Calculated properties

PtPd2Te3Se3 (R3), 2D form, 3 layers; r²SCAN+D3(BJ); mean nearest-neighbour (NN) spacing 2.592 Å; thickness t measured between outermost atomic centres 12.84 Å; mean interlayer spacing ⟨d⟩ 5.070 Å
Y8GeP3Te4 (R-3m), tellurium-site iodine (ITe) (site 1 of 2), 1 in 8; HSE; substitutional energy 1.20 eV
Fr4ClBr3 (Pm-3m), Te substituting for Br, 1 in 12; GGA-PBEsol; total magnetic moment per cell 1 μB; maximum spin magnetic moment on a single atom 0.753 μB
(001)-oriented CoPd2 surface (C2/m), 5.9 Å film; GGA-PBEsol; work function 4.84 eV
HfZr6N7 (C2/m), neutral N vacancy (site 3 of 4), 28-atom cell; HSE; N(E) within ~0.4 eV of EF 0.279 states/eV per atom
(010)-oriented ordered Hf0.5Zr1.5N surface (Amm2), 7.6 Å film; HSE; N(E) within ~0.2 eV of EF 0.416 states/eV per atom
UIrAl (P-62m), (10-10) surface, 17.7 Å film; GGA-PBEsol; mean nearest-neighbour (NN) spacing 2.667 Å; slab thickness d between the centres of the outermost atoms 16.40 Å; separation of the closest pair of atoms 2.533 Å
ordered CdS0.5Te0.5 (Pmc2_1); HISS+SOC; theoretical band-gap energy 1.73 eV
Ca2PdAu (P21/m); GGA-PBEsol; E_form -0.72 eV atom⁻¹
(10-11)-oriented W6Fe7 surface (R-3m), 4.0 Å film; r²SCAN (remark: doubtful); work function 4.36 eV
(100)-oriented Pt8Ge surface (I4/mmm), 12.4 Å film; r²SCAN+SOC (remark: doubtful: it includes the strain energy of another functional's geometry); E_surf 1.54 J/m^2
BaAuSn3 (I4mm), gold-site palladium (PdAu), 1 in 5; rev-vdW-DF2; N(E) within ~0.4 eV of EF 0.316 states/eV per atom